| Compound | Symmetry | Theory | Result |
|---|---|---|---|
| VTaTiO6 | P4_2nm, #102 | r2SCAN+U | rms displacement along one axis at 0 K (Ti) 0.042 Å; rms displacement along one axis at 0 K (Ta) 0.030 Å; rms displacement along one axis at 0 K (V) 0.037 Å; rms displacement along one axis at 0 K (O) 0.055 Å |
| ZnMg2Sb2 | Ibam, #72 | r²SCAN | rms displacement along one axis at 0 K (Mg) 0.070 Å; rms displacement along one axis at 0 K (Zn) 0.053 Å; rms displacement along one axis at 0 K (Sb) 0.044 Å |
| AlYTeO6 | P-31c, #163 | r²SCAN | rms displacement along one axis at 0 K (Y) 0.036 Å; rms displacement along one axis at 0 K (Al) 0.043 Å; rms displacement along one axis at 0 K (Te) 0.028 Å; rms displacement along one axis at 0 K (O) 0.052 Å |
| Ag2SrGe2 | I4/mmm, #139 | r²SCAN | rms displacement along one axis at 0 K (Sr) 0.044 Å; rms displacement along one axis at 0 K (Ag) 0.045 Å; rms displacement along one axis at 0 K (Ge) 0.044 Å |
| Ba4GeP | P4/mmm, #123 | r²SCAN | rms displacement along one axis at 0 K (Ba) 0.046 Å; rms displacement along one axis at 0 K (Ge) 0.050 Å; rms displacement along one axis at 0 K (P) 0.060 Å |
| CuCrO2 | P63/mmc | r2SCAN+U | rms displacement along one axis at 0 K (Cu) 0.048 Å; rms displacement along one axis at 0 K (Cr) 0.036 Å; rms displacement along one axis at 0 K (O) 0.049 Å |
| Mn(SeO3)2 | P21/c | r2SCAN+U | rms displacement along one axis at 0 K (Mn) 0.037 Å; rms displacement along one axis at 0 K (Se) 0.039 Å; rms displacement along one axis at 0 K (O) 0.058 Å |
| Ge2P2S6 | Pc | r2SCAN+rVV10 | rms displacement along one axis at 0 K (Ge) 0.052 Å; rms displacement along one axis at 0 K (P) 0.049 Å; rms displacement along one axis at 0 K (S) 0.059 Å |
| FeAsP | Pmn2_1, #31 | r²SCAN | rms displacement along one axis at 0 K (Fe) 0.034 Å; rms displacement along one axis at 0 K (As) 0.034 Å; rms displacement along one axis at 0 K (P) 0.042 Å |
| AlInZnTe4 | I-4, #82 | r2SCAN+rVV10 | rms displacement along one axis at 0 K (Zn) 0.051 Å; rms displacement along one axis at 0 K (In) 0.043 Å; rms displacement along one axis at 0 K (Al) 0.055 Å; rms displacement along one axis at 0 K (Te) 0.042 Å |
| L21 SnCuRh2 | - | r²SCAN | rms displacement along one axis at 0 K (Rh) 0.035 Å; rms displacement along one axis at 0 K (Cu) 0.042 Å; rms displacement along one axis at 0 K (Sn) 0.033 Å |
| Au3Na2RbAs2 | R-3m, #166 | r2SCAN+rVV10 | rms displacement along one axis at 0 K (Rb) 0.052 Å; rms displacement along one axis at 0 K (Na) 0.082 Å; rms displacement along one axis at 0 K (Au) 0.040 Å; rms displacement along one axis at 0 K (As) 0.045 Å |
| UBa2Na2O2S4 | P-1, #2 | r²SCAN | rms displacement along one axis at 0 K (Na) 0.077 Å; rms displacement along one axis at 0 K (Ba) 0.040 Å; rms displacement along one axis at 0 K (U) 0.029 Å; rms displacement along one axis at 0 K (O) 0.062 Å; rms displacement along one axis at 0 K (S) 0.058 Å |
| AgSrF4 | C2/m, #12 | r²SCAN | rms displacement along one axis at 0 K (Ag) 0.043 Å; rms displacement along one axis at 0 K (Sr) 0.041 Å; rms displacement along one axis at 0 K (F) 0.067 Å |
| Li2MnS2O8 | P2_1/c, #14 | r2SCAN+U | rms displacement along one axis at 0 K (Li) 0.087 Å; rms displacement along one axis at 0 K (Mn) 0.047 Å; rms displacement along one axis at 0 K (S) 0.043 Å; rms displacement along one axis at 0 K (O) 0.064 Å |
| Mg2SrP2 | P-3m1, #164 | r²SCAN | rms displacement along one axis at 0 K (Sr) 0.043 Å; rms displacement along one axis at 0 K (Mg) 0.057 Å; rms displacement along one axis at 0 K (P) 0.050 Å |
| Cr4MgCu2S8 | R-3m, #166 | r²SCAN | rms displacement along one axis at 0 K (Cu) 0.053 Å; rms displacement along one axis at 0 K (Mg) 0.059 Å; rms displacement along one axis at 0 K (Cr) 0.041 Å; rms displacement along one axis at 0 K (S) 0.047 Å |
| Bi2Sr2Te5 | P-3m1, #164 | r2SCAN+rVV10 | rms displacement along one axis at 0 K (Sr) 0.045 Å; rms displacement along one axis at 0 K (Bi) 0.039 Å; rms displacement along one axis at 0 K (Te) 0.041 Å |
| NiCr2B2 | Immm, #71 | r²SCAN | rms displacement along one axis at 0 K (Cr) 0.037 Å; rms displacement along one axis at 0 K (Ni) 0.037 Å; rms displacement along one axis at 0 K (B) 0.055 Å |
| Mg2Ba | P6_3/mmc, #194 | r²SCAN | rms displacement along one axis at 0 K (Ba) 0.047 Å; rms displacement along one axis at 0 K (Mg) 0.071 Å |
| CaOHCl | P6_3mc, #186 | r²SCAN | rms displacement along one axis at 0 K (Ca) 0.054 Å; rms displacement along one axis at 0 K (O) 0.064 Å; rms displacement along one axis at 0 K (H) 0.147 Å; rms displacement along one axis at 0 K (Cl) 0.060 Å |
| Zn3B7O13F | R3c | r²SCAN | rms displacement along one axis at 0 K (Zn) 0.042 Å; rms displacement along one axis at 0 K (B) 0.048 Å; rms displacement along one axis at 0 K (O) 0.049 Å; rms displacement along one axis at 0 K (F) 0.063 Å |
| SnCoMgO4 | Imma, #74 | r2SCAN+U | rms displacement along one axis at 0 K (Mg) 0.049 Å; rms displacement along one axis at 0 K (Co) 0.040 Å; rms displacement along one axis at 0 K (Sn) 0.030 Å; rms displacement along one axis at 0 K (O) 0.053 Å |
| MnZn3Se4 | I-42m, #121 | r²SCAN | rms displacement along one axis at 0 K (Zn) 0.049 Å; rms displacement along one axis at 0 K (Mn) 0.050 Å; rms displacement along one axis at 0 K (Se) 0.043 Å |
| CaCu5-type Cu5Y | P6/mmm, #191 | r²SCAN | rms displacement along one axis at 0 K (Y) 0.042 Å; rms displacement along one axis at 0 K (Cu) 0.044 Å |
| Bi2Sr2Ba2O | I4/mmm, #139 | r2SCAN+rVV10 | rms displacement along one axis at 0 K (Ba) 0.043 Å; rms displacement along one axis at 0 K (Sr) 0.044 Å; rms displacement along one axis at 0 K (Bi) 0.036 Å; rms displacement along one axis at 0 K (O) 0.073 Å |
| warwickite-type MgGaO4B | - | r²SCAN | rms displacement along one axis at 0 K (Mg) 0.049 Å; rms displacement along one axis at 0 K (Ga) 0.036 Å; rms displacement along one axis at 0 K (B) 0.050 Å; rms displacement along one axis at 0 K (O) 0.052 Å |
| MgCo2O4 | Fd-3m | r2SCAN+U | rms displacement along one axis at 0 K (Mg) 0.047 Å; rms displacement along one axis at 0 K (Co) 0.032 Å; rms displacement along one axis at 0 K (O) 0.048 Å |
| UFeBa2O6 | Fm-3m, #225 | r2SCAN+U | rms displacement along one axis at 0 K (Ba) 0.037 Å; rms displacement along one axis at 0 K (Fe) 0.038 Å; rms displacement along one axis at 0 K (U) 0.024 Å; rms displacement along one axis at 0 K (O) 0.063 Å |
| Sb3O4F | P2_1/c, #14 | r²SCAN | rms displacement along one axis at 0 K (Sb) 0.040 Å; rms displacement along one axis at 0 K (O) 0.064 Å; rms displacement along one axis at 0 K (F) 0.075 Å |
| NiP | Pbca, #61 | r²SCAN | rms displacement along one axis at 0 K (Ni) 0.040 Å; rms displacement along one axis at 0 K (P) 0.046 Å |
| ScLaS3 | Pnma, #62 | r²SCAN | rms displacement along one axis at 0 K (La) 0.039 Å; rms displacement along one axis at 0 K (Sc) 0.046 Å; rms displacement along one axis at 0 K (S) 0.053 Å |